1. AuYb2Sb in Fm-3m, cubic, non-spin-polarized: PBE atomic volume 26 Å3/atom
2. ZnTiN2 (zinc titanium nitride) in P6_3mc, hexagonal: HSE06 calculated minimum direct energy gap 2.47 eV, ρ_calc 5.55 g cm⁻³